Simulation summary

bare rutile TiO2(110), Cl atom (in Cl3Hf; bonded to Hf, and to Ti of the surface; one of 2 alike) of the adsorbed product of the step HfCl4 → HfCl3* + Cl*, coverage 0.87 per nm²
functional: PBEsol ΔSCF on r²SCAN+rVV10 geometries
remark: not checked against measurements; the product may have lower forms
core-level Cl 2p3/2 binding-energy shift (relative to Cl bonded to Hf in gaseous HfCl4): -1.82 eV

native oxide of Co metal (wurtzite CoO(0001) model, 5.7 bridging OH groups per nm²), (dimethylamino)trimethylsilane adsorbed, 1.40 nm² cell
functional: transition-state theory on optB88-vdW//r²SCAN+rVV10
remark: not checked against measurements; this method nearly closes the oxide's gap
Arrhenius activation energy of molecular desorption (250 °C): 0.78 eV
log10 of the rate constant of molecular desorption in s⁻¹ (150 °C): 8.3
log10 of the rate constant of molecular desorption in s⁻¹ (250 °C): 10.1
log10 of the rate constant of molecular desorption in s⁻¹ (350 °C): 11.3
log10 of the rate constant of molecular desorption in s⁻¹ (450 °C): 12.1

Si–Si bond cleavage in the silicon cluster model Si(SiH₃)F₂-SiH₃ by HF and acetic acid in aqueous solution, 3 further explicit waters, etchant at 1 mol/L, its parts already together, an alternative to the lowest path found, associative path
functional: PBE0-D3(BJ)/SMD//B3LYP-D4
remark: this method missed its lab check
Gibbs energy barrier at 25 °C (largest rise from the reactants or any minimum reached first): 83.0 kJ/mol

bare Mo(110), C atom (in CH3; bonded to 3 H, and to 3 Mo of the surface) of reacted HfCp2Me2 (split into C11H13Hf (on Mo) and CH3 (on Mo)), coverage 0.89 per nm²
functional: RPBE ΔSCF on r²SCAN+rVV10 geometries
remark: not checked against measurements; other products may be lower
core-level C 1s binding-energy shift (relative to C bonded to 3 H and Hf in gaseous HfCp2Me2, after adding the adsorbate-free surface's work function): 0.38 eV

H_i defect in amorphous In-Ga-Zn oxide, cation ratio In:Ga:Zn = 2:1:3, charge +1, as a hydroxyl whose O is bonded to Zn at 2.01 Å, Ga at 2.19 Å, In at 2.21 Å, with the next O 1.8 Å from H
functional: DFT-r2SCAN
remark: a learned potential made the glass; this method's wavenumbers just missed their lab check
harmonic O-H stretch wavenumber: 3428 cm-1
O-H bond length: 0.980 Å
Bader charge of H: 0.58 e

gas-phase dissociative electron attachment e⁻ + AlCpCl2 → AlCl2⁻ + Cp
functional: PBE0-D3(BJ)//ωB97X-D3(BJ)
remark: not checked against measurements
thermochemical threshold energy at 0 K: 1.14 eV

bare W(110) surface, tris(dimethylamino)(methyl)silane adsorbed, 1.13 nm² cell
functional: transition-state theory on optB88-vdW//r²SCAN+rVV10
remark: not checked against measurements
Arrhenius activation energy of molecular desorption (250 °C): 1.47 eV
log10 of the rate constant of molecular desorption in s⁻¹ (150 °C): 4.3
log10 of the rate constant of molecular desorption in s⁻¹ (250 °C): 7.6
log10 of the rate constant of molecular desorption in s⁻¹ (350 °C): 9.9
log10 of the rate constant of molecular desorption in s⁻¹ (450 °C): 11.5

substrate-free Hf₀.₅Zr₀.₅O₂ film 8 cation layers thick, cut parallel to the (112) plane of the tetragonal P42/nmc crystal, indexed on a 3.6 × 3.6 × 5.2 Å cell, Hf and Zr in alternate planes, at +1.5% biaxial strain, bare
functional: r²SCAN+rVV10
remark: not checked against measurements; it may have no barrier to the lower form; only metastable; the k-mesh can miss a band edge
ionisation energy (mean of both faces): 6.25 eV
electron affinity (mean of both faces): 2.42 eV
theoretical band gap (counting any surface states): 3.8 eV

surface reaction cyclo[C(CHCH₂)CCCHCH](ads) → cyclo[C(CHCH)CCCHCH](ads) + H(ads) on Ru(101̄5)
functional: r²SCAN+rVV10//rev-vdW-DF2
remark: not checked against measurements
reaction energy (each species adsorbed separately): -0.33 eV

an isolated pair of neutral Na and W atoms, lowest electronic state found, head-on collision, by centre-of-mass energy
functional: scalar-relativistic r²SCAN
remark: not checked against measurements; lacks spin-orbit coupling, which matters here
distance of closest approach (at 1 eV): 2.110 Å
distance of closest approach (at 3 eV): 1.891 Å
distance of closest approach (at 10 eV): 1.576 Å
distance of closest approach (at 30 eV): 1.283 Å
distance of closest approach (at 100 eV): 0.989 Å

gas-phase dissociative ionization e⁻ + TeH(OEt) → TeH + OEt⁺ (rearranged) + 2 e⁻
functional: r²SCAN-D4//ωB97X-D3(BJ)
remark: not checked against measurements
thermochemical threshold energy at 0 K: 8.26 eV

bare RuAl(110), C atom (bonded to 3 H and Ga) of intact adsorbed GaMe3, coverage 1.00 per nm²
functional: r²SCAN ΔSCF on r²SCAN+rVV10 geometries
remark: its lab check passed, but had no case like this; at best metastable, as a reacted form is lower
core-level C 1s binding energy (from the Fermi level, calibrated to one measured line): 283.21 eV